compound	symmetry	case	functional	remark	result	experimental value
La2NiCuO6	-	(11-20) film, about 11 Å thick, with N for the outermost O	PBEsol	-	computed E_gap 0.0 eV	-
orthorhombic Mg-Au-Ag compound Mg2Au3Ag3	Immm, orthorhombic	Ni-on-Au substitution (NiAu) (14-fold site), 1 in 12	r2SCAN	-	ΔE_sub 1.1 eV	-
L12 Ni3Pt	-	Au-on-Ni substitution (AuNi), 1 in 24	r2SCAN	-	cell length a 3.647 Å; average bond length at the dopant site (12 nearest neighbors) 2.651 Å; relative change in volume per atom 1.938 %	-
trigonal Pt3TaSe6Te2	P3m1, trigonal	neutral vacant Se site (VSe) (site 1 of 6), 36-atom cell	r²SCAN+D3(BJ)	-	avg. 1NN radial relaxation around the defect (+ outward, − inward) 0.405 Å; max. displacement of host atoms 0.451 Å	-
monoclinic potassium lithium bromide K2Li3Br5 (010) surface	C2/m, monoclinic	8.4 Å film	HSE06	-	valence band maximum below the vacuum level 7.0 eV	-
monoclinic Ba-Au-Ag compound Ba3Au3Ag2	P21/m, monoclinic	In-on-Ag substitution (InAg), 1 in 8	PET-MAD-S 1.6 (machine-learned potential)	-	ΔE_sub -0.3 eV	-
BaPtGa	P213	(001) surface, 6.8 Å film	PBEsol	-	density of states N(E) averaged over approximately E_F ± 0.2 eV 0.400 states/eV per atom	-
Sr2Cu3Al6	P31m	neutral Cu vacancy, 33-atom cell, from the pure elements	HSE06	doubtful: it includes the strain energy of another functional's geometry	formation energy 0.9 eV	-
monoclinic Mg3Se2Te (010) surface	Cc, monoclinic	13.0 Å film	PBEsol	-	specific surface energy 0.4 J/m²	-
RuIr4	I4/m	(100) surface, 6.0 Å film	MGGAC	-	density of states N(E) averaged over approximately E_F ± 0.2 eV 1.377 states/eV per atom	-
Sr3V2O8	R-3m	Ti substituting for Sr (10-fold site), 1 in 6	r2SCAN	-	ΔE_sub 3.8 eV	-
tetragonal W-Co compound WCo8 (001) surface	I4/mmm, tetragonal	3.5 Å film	r2SCAN	-	density of states N(E) averaged over approximately E_F ± 0.2 eV 0.770 states/eV per atom; spin polarization near E_F -27.83 %; maximum local spin moment 1.758 μB	-
tetragonal dysprosium nickel antimonide DyNiSb2	P4/nmm, tetragonal	Mn-on-Ni substitution (MnNi), 25% Mn	PBEsol	-	cell length a 4.299 Å; unit cell dimension c 9.365 Å; average bond length at the dopant site (4 nearest neighbors) 2.571 Å; relative change in volume per atom 1.280 %	-
orthorhombic hafnium cobalt germanide Hf2CoGe2	Cmmm, orthorhombic	-	PBEsol	-	density of states N(E) averaged over approximately E_F ± 0.4 eV 0.468 states/eV per atom	-
La4InTe3	I4/mmm	Ga substituting for In, 1 in 4	r²SCAN+SOC	-	density of states N(E) averaged over approximately E_F ± 0.4 eV 0.453 states/eV per atom	-
triclinic CuSc2S2Te2O14	P-1, triclinic	-	SevenNet-l3i5 (machine-learned potential)	-	enthalpy of formation -1.8 eV/atom	-
orthorhombic Fe-Pd-Ni compound Fe6PdNi5	Cmmm, orthorhombic	-	r2SCAN	-	enthalpy of formation -0.1 eV/atom	-
tetragonal W-Pd-Ag compound WPd2Ag (110) surface	P4/mmm, tetragonal	3.9 Å film	PBEsol	-	specific surface energy 2.1 J/m²	-
Ca3N2	P-3m1	(10-11) surface, 8.9 Å film	MS2	-	computed E_gap 0.9 eV	bulk Ca3N2 (α, anti-bixbyite, Ia-3): band gap = 1.55 eV
triclinic Pd2SiGe5P4	P1, triclinic	-	HSE06	-	alloy formation enthalpy from the P1 parent compounds PdSi3P2 and PdGe3P2 16.78 meV atom⁻¹	-
hexagonal ZnTa4C2P	P-6m2, hexagonal	-	r²SCAN+rVV10	-	density of states N(E) averaged over approximately E_F ± 0.4 eV 0.297 states/eV per atom	-
cubic W-Pt compound WPt12	Im-3, cubic	-	GAM	-	density of states N(E) averaged over approximately E_F ± 0.4 eV 1.122 states/eV per atom	-
monoclinic Ca-Cu-In compound CaCu4In8	C2/m, monoclinic	neutral Cu antisite on the In site (CuIn) (10-fold site), 26-atom cell	r2SCAN	-	density of states N(E) averaged over approximately E_F ± 0.4 eV 0.308 states/eV per atom	-
rhombohedral zirconium titanium niobium nitride Zr2Ti2NbN5	R3m, rhombohedral	-	mBEEF	-	density of states N(E) averaged over approximately E_F ± 0.4 eV 0.393 states/eV per atom	-